crystal, space group, functional, result
Sn5MoSe2, "P-3m1, no. 164", r2SCAN+rVV10, "transport spin polarisation P_t (negative for minority spin) 0.0 %; rms electron velocity at the Fermi level 10.60 10⁵ m/s; minimum directional plasma frequency 0.43 eV; resistivity–mean free path product 14.6 10⁻¹⁶ Ω m²; resistivity × electron MFP, best axis 9.8 10⁻¹⁶ Ω m²; largest principal plasma frequency 7.76 eV"
InLiGeTe4, "I-4, no. 82", r2SCAN+rVV10, total magnetic moment per atom 0.00 μB/atom
Mg2BeBr6, P-31m, "r2SCAN, of the electrons alone", linear birefringence 0.121; refractive index 1.852
suolunite (Ca2Si2O5(OH)2·H2O), -, HSE, calculated band-gap energy 7.07 eV